DFT results

Calculations on silicon at the tellurium position in zincblende zinc telluride (charge -2, defect conc. 1E20 cm-3, w/o free-carrier scattering) with HSE06 (partly with r²SCAN force constants) + T-matrix and Boltzmann transport (remark: the same calculation in r2SCAN missed its lab check on dopants that give free carriers; the defect's scattering is probably a little low; the change in the bonds probably reaches beyond the atoms calculated) yield a phonon thermal conductivity at 300 K with defect-induced force-constant changes but no mass difference of 14.5 W/(m K).
With r²SCAN on HSE06 geometries, we obtain for the silicon self-interstitial in 4H-carborundum [P6_3mc] (4H polytype, charge +1, spin 1/2, about C1 symmetry, nucleus: C with 5 Si at 1.84 to 2.05 Å, 2.02 Å from the atom with the most spin) (remark: this charge is never the stable one; probably depends on the cell's size; sensitive to the k-mesh; in a test radical the isotropic part was over 25% off the all-electron value) a ¹³C isotropic hyperfine parameter a_iso of 70.0 MHz and a b(¹³C) (where A∥ = a + 2b) of -0.87 MHz.
With r²SCAN on r²SCAN+rVV10 geometries, we obtain for a Cl atom (in Cl3Hf; bonded to Hf; Cl-Hf 2.30 Å; one of 2 alike) of the adsorbed product of the step HfCl4 → HfCl3* + Cl* on bare α-quartz SiO2(0001) surface closed by Si–O–Si bridges (adsorbate coverage of 0.70 per nm²) (remark: the product may have lower forms) a Bader charge on Cl in the ground state of -0.56 e, a Cl Bader charge (core-hole state, incl. hole charge) of 0.12 e and a Bader electron gain ΔN of the adsorbate in response to core ionization (overestimates the transferred charge) of 0.14.
With PBEsol on r²SCAN geometries, we obtain for the recoil ejection of SiBr from the surface of initially bare Si(100), with buckled dimers (p(2×2)), then modified (added Br: 6.8 per nm²) (kick along the outward normal to the group SiBr as a whole, which has 3 Si-Si bonds to the surface and whose Si lies 2.10 Å below the highest atom, 1.18 nm² cell at 0 K) (remark: the same calculation in r2SCAN missed its lab check on differences between elements' cohesive energies) a neutral SiBr removal energy at frozen geometry of 6.11 eV.